Formula, Symmetry, Case, Functional, Remark, Result
Al2O3, -, "Co migration by the interstitial mechanism, corundum, charge +1, unpaired electrons: 2", RPA+ on r2SCAN's orbitals, this method missed its lab check, migration barrier (within the (0 0 1) plane) 3.11 eV
GaAl₂N₃, Cc, Mg atom occupying a Ga lattice site, r2SCAN with HSE06 band edges, further charges may be stable, emission width at 300 K (electron capture at charge 0) 0.52 eV